DD-RSH-CAM gives Ta on Zn's site in MgZnO2 (space group Pmc21) (an ordered alloy) (remark: this charge state isn't settled) a shortest Ta–O bond length, q = +3 of 1.88 Å, an off-center distance of the Ta dopant, charge state +3 of 0.25 Å, a shortest Ta–O bond length, q = +2 of 1.87 Å, an off-center distance of the Ta dopant, charge state +2 of 0.21 Å, a shortest Ta–O bond length, q = +1 of 1.85 Å and an off-center distance of the Ta dopant, charge state +1 of 0.16 Å.